Simulation summary

* CdZnSe2 (Pmn21), (100) surface, 8.2 Å film: SCAN ionisation energy 6.1 eV
* MoCoP (molybdenum cobalt phosphide) (Pnma, #62), V_{P} (q = 0) center, 24-atom cell, μi = μi(pure element): PBEsol E_f 3.7 eV
* SrAu2Ag2 (I4/mmm), Li substituting for Ag, 1 in 10: MACE-MPA-0 (machine-learned potential) ΔE_sub -0.7 eV
* La₂Pt₃GaSi₄ (lanthanum platinum gallium silicide) (C222, #21): r2SCAN cell parameter a 6.066 angstrom, cell length b 6.070 angstrom, lattice parameter c 9.994 angstrom
* Cu-Sn-Bi compound CuSnBi (F-43m, #216): r2SCAN GH 14.79 GPa, isotropic Young's modulus in the Voigt–Reuss–Hill (VRH) scheme 41.31 GPa, elastic constant C11 127.4 GPa, elastic constant C12 36.36 GPa, elastic constant C44 5.30 GPa, polycrystalline Poisson's ratio ν (Hill average) 0.397
* Y₂V₂O₇ (yttrium vanadium oxide) (C2/m, #12), N_{O} center (site 3 of 3), 1/21 substitution: r2SCAN0 calculated ε(lowest unoccupied) − ε(highest occupied) 2.416 eV, net spin magnetization integrated over the cell 5 μ_B, maximum local spin moment 1.017 μ_B
* niobium monosulfide (NbS) (P3m1, #156), Li_{Nb} center, 1/18 substitution: HSE06 (remark: doubtful: the cell isn't fully relaxed) D(E) averaged from about 0.4 eV below to about 0.4 eV above EF 0.455 states/eV per atom
* magnesium telluride (MgTe) (P4₂/mnm, #136), Cuᵢ (q = 0) center, 32-site supercell: HSE06 calculated maximum bandgap in the neighbourhood of the Fermi energy 2.242 eV, calculated ε(lowest unoccupied) − ε(highest occupied) 0.000 eV; vs measured: undoped MgTe (phase not stated): band gap = 3.6 eV
* Ta-Mo compound TaMo₂ (P4/mmm, #123), (110) face, slab thickness = 4.5 Å: HISS vacuum work function 4.6 eV
* HfNi₂Si₂ (hafnium nickel silicide) (I4/mmm, #139), Mn_{Ni} center, 1/10 substitution: r2SCAN cell parameter a 3.725 angstrom, lattice parameter c 9.637 angstrom, mean dopant–neighbour distance over the 4 closest atoms 2.250 angstrom, relative change in volume per atom 0.245 %
* TiSi₂C₃ (Cm, #8), V_{C} (q = 0) center (site 4 of 6), 48-atom cell, μi = μi(pure element): HSE06 E_f 3.0 eV
* dihafnium silicide (Hf₂Si) (I4/mcm, #140), Ta_{Hf} center, 1/16 substitution: r2SCAN+SOC (remark: doubtful: it includes the strain energy of another functional's geometry) ΔE_sub 0.2 eV